{"formula": "Mg3Hf3Ir3InGa2", "sg": "Imm2, orthorhombic", "xc": "vdW-DF3-opt1", "remark": "doubtful: it includes the strain energy of another functional's geometry", "ΔH_mix relative to MgHfIrIn (F-43m) and MgHfIrGa (F-43m) [meV/atom]": 3.379}